An unsupported 0.67-nm-thick nanosheet with (110) faces, made of Mo (Im-3m) (3 ML thick) was studied in PBEsol on rescaled r2SCAN geometries, where its N(EF) equals 0.917 states/(eV atom).